compound & space group & case & method & remark & result \\
\hline
BaNi$_{2}$Sn$_{2}$O$_{7}$ & I4/mmm, no. 139 & N$_\text{O}$ defect (6-fold site), sublattice concentration 1/14 & HSE06 & not the ground state & calculated width of the largest electronic gap close to E$_{F}$ 1.565 eV; calculated energy gap between occupied and unoccupied states 0.000 eV; net magnetic moment of the simulation cell (spin only) 7 Bohr magnetons; highest spin moment of any atom 1.706 Bohr magnetons \\
Hf$_{4}$SSe$_{6}$Te & Cm, no. 8 & freestanding sheet, layer count 2 & vdW-DF2 & - & electron affinity (EA) 5.20 eV \\
(001) Y$_{3}$Fe$_{4}$Ga$_{4}$ surface & I-43m, no. 217 & 10.9 Å thick film & PBEsol+DMFT & - & max. long-lived d moment (PM state) 1.322 Bohr magnetons; instantaneous d-shell moment (maximum over sites) 2.138 Bohr magnetons; quasi-particle mass in units of the bare band mass 2.022 \\
(010) ordered Mg$_{0.5}$Cd$_{0.5}$Te surface & Cm, no. 8 & 11.4 Å thick film & HSE06 & - & calculated minimum direct energy gap 2.672 eV \\
NaReO4 & I41/a & (001) surface, 8.7 Å film & PBEsol & - & surface energy 0.19 J/m² \\
MgRh$_{4}$Ge$_{6}$ & I-42m, no. 121 & - & PET-OMAD-S (machine-learned potential) & - & V/N 16.8 Å³/atom \\
Li2CaAg2P2 & R-3m & - & PET-OMat-S (machine-learned potential) & - & lowest ω$_{opt}$(Γ) (< 0 if imaginary) 63.46 cm⁻¹ \\
CoGa$_{5}$ & I4/mcm, no. 140 & v$_\text{Ga}^{0}$ defect (9-fold site), 24-atom simulation cell, Co-rich chemical potentials & HSE06 & doubtful: it includes the strain energy of another functional's geometry & energy of formation 0.46 eV \\
lithium monoarsenide (LiAs) & P2$_{1}$/c, no. 14 & v$_\text{As}^{0}$ defect (site 1 of 2), cell size N$_{atoms}$ = 32 & LDA & - & calculated energy gap between occupied and unoccupied states 0.000 eV \\
(110) Pd$_{4}$NiAl$_{5}$ surface & P4/mmm, no. 123 & 8.5 Å thick film & r²SCAN+rVV10 & - & N(E) within ~0.2 eV of E$_{F}$ 0.407 states/eV per atom \\
(101) Sr$_{4}$Zn surface & I4/m, no. 87 & 11.2 Å thick film & BEEF-vdW & - & work function φ 2.64 eV \\
Rh$_{2}$In$_{2}$Sn & P4/mbm, no. 127 & - & vdW-DF-cx & doubtful: it includes the strain energy of another functional's geometry & formation energy -0.32 eV atom⁻¹ \\